Simulation summary

orthorhombic HfSrO3 [Pnma], O vacancy migration, ion charge: -2, path: the easiest that leads in all three directions | r2SCAN on a learned potential's paths | 3D migration barrier: 0.71 eV
monoclinic Hf2Y2N3 [C2/m], diffusion of interstitial N, path: the easiest that leads in all three directions | r2SCAN on a learned potential's paths | 3D migration barrier: 3.59 eV
orthorhombic Ru3TiO8 [Immm], O vacancy migration, path: the easiest that leads in all three directions | r2SCAN on a learned potential's paths | 3D migration barrier: 1.83 eV
Ruddlesden–Popper Ru2Sr3O7 [Ccce], O vacancy migration, path: the easiest that leads in all three directions | r2SCAN on a learned potential's paths | 3D migration barrier: 3.15 eV
tetragonal SnGa2CdAs4 [I-42m], diffusion of interstitial Cd, ion charge: 2, path: the easiest that leads in all three directions | r2SCAN+rVV10 on a learned potential's paths | 3D migration barrier: 0.66 eV
monoclinic Ta2O5 [C2/m], O vacancy migration, ion charge: -2, path: the easiest that leads in all three directions | r2SCAN on a learned potential's paths | 3D migration barrier: 2.15 eV
C40 TaSi2 [P6222], Si migration by the vacancy mechanism, path: the easiest that leads in all three directions | r2SCAN on a learned potential's paths | 3D migration barrier: 0.93 eV
orthorhombic GaNaCl4 [P212121], Na vacancy migration, ion charge: 1, path: the easiest that leads in all three directions | r2SCAN+rVV10 on a learned potential's paths | 3D migration barrier: 0.69 eV
tetragonal Mn4LuP2 [P42/mnm], Mn vacancy migration, path: the easiest that leads in all three directions | r2SCAN on a learned potential's paths | 3D migration barrier: 1.30 eV
orthorhombic Zn2Sr [Imma], Zn vacancy migration, path: the easiest that leads in all three directions | r2SCAN on a learned potential's paths | 3D migration barrier: 0.80 eV
Mo2C [Pbcn], Mo migration by the vacancy mechanism, path: the easiest that leads in all three directions | r2SCAN on a learned potential's paths | 3D migration barrier: 2.61 eV
Mg4Cu5Zn [P4/mmm], Cu migration by the interstitial mechanism, path: the easiest that leads in all three directions | r2SCAN on a learned potential's paths | 3D migration barrier: 0.72 eV
scheelite-type VScO4 [I41/a], Sc vacancy migration, ion charge: 3, path: the easiest that leads in all three directions | r2SCAN on a learned potential's paths | 3D migration barrier: 2.69 eV
tetragonal BeZn3S4 [I-42m], diffusion of interstitial Zn, ion charge: 2, path: the easiest that leads in all three directions | r2SCAN on a learned potential's paths | 3D migration barrier: 0.68 eV
hexagonal AlInBa2O5 [P63/mmc], Ba vacancy migration, ion charge: 2, path: the easiest that leads in all three directions | r2SCAN on a learned potential's paths | 3D migration barrier: 2.76 eV
rhombohedral GaLaO3, O vacancy migration, ion charge: -2, path: the easiest that leads in all three directions | r2SCAN on a learned potential's paths | 3D migration barrier: 0.50 eV
ilmenite NiTiO3 [R-3], O migration by the vacancy mechanism, charge: -2, path: the easiest that leads in all three directions | r2SCAN+U on a learned potential's paths | 3D migration barrier: 1.30 eV
Sr3SmRhO6 [R-3c], O migration by the vacancy mechanism, charge: -2, path: the easiest that leads in all three directions | r2SCAN on a learned potential's paths | 3D migration barrier: 1.41 eV
Zr5CSb3 [P63/mcm], Zr migration by the vacancy mechanism, path: the easiest that leads in all three directions | r2SCAN on a learned potential's paths | 3D migration barrier: 4.91 eV
monoclinic Rb6Cl5 [C2/m], Rb vacancy migration, ion charge: 1, path: the easiest that leads in all three directions | r2SCAN+rVV10 on a learned potential's paths | 3D migration barrier: 0.57 eV
tetragonal WV2O6 [P42/mnm], O vacancy migration, ion charge: -2, path: the easiest that leads in all three directions | r2SCAN+U on a learned potential's paths | 3D migration barrier: 1.43 eV
perovskite VGdO3, Gd vacancy migration, ion charge: 3, path: the easiest that leads in all three directions | r2SCAN+U on a learned potential's paths | 3D migration barrier: 3.13 eV
ferrocolumbite (Nb2FeO6), O vacancy migration, ion charge: -2, path: the easiest that leads in all three directions | r2SCAN+U on a learned potential's paths | 3D migration barrier: 1.53 eV
monoclinic Bi4Rh7S4 [C2/m], S vacancy migration, path: the easiest that leads in all three directions | r2SCAN on a learned potential's paths | 3D migration barrier: 3.41 eV
TiTaC2 [P4/mmm], C migration by the vacancy mechanism, path: the easiest that leads in all three directions | r2SCAN on a learned potential's paths | 3D migration barrier: 4.56 eV
tetragonal Ti8SrBa7O24 [I4mm], O vacancy migration, ion charge: -2, path: the easiest that leads in all three directions | r2SCAN on a learned potential's paths | 3D migration barrier: 0.72 eV
rhombohedral NbTi3C2 [R-3m], Ti vacancy migration, path: the easiest that leads in all three directions | r2SCAN on a learned potential's paths | 3D migration barrier: 2.63 eV
cubic perovskite TiBaO3, diffusion of interstitial Ba, ion charge: 2, path: the easiest that leads in all three directions | r2SCAN on a learned potential's paths | 3D migration barrier: 0.78 eV
rhombohedral Ti7Sr2O16 [R-3], O vacancy migration, ion charge: -2, path: the easiest that leads in all three directions | r2SCAN on a learned potential's paths | 3D migration barrier: 2.93 eV
monoclinic La2SiO5, La vacancy migration, ion charge: 3, path: the easiest that leads in all three directions | r2SCAN on a learned potential's paths | 3D migration barrier: 2.22 eV
tetragonal Sc2Ba3O5S [P4/mmm], Ba vacancy migration, ion charge: 2, path: the easiest that leads in all three directions | r2SCAN on a learned potential's paths | 3D migration barrier: 3.26 eV
alpha-SnS, S vacancy migration, ion charge: -2, path: the easiest that leads in all three directions | r2SCAN+rVV10 on a learned potential's paths | 3D migration barrier: 1.37 eV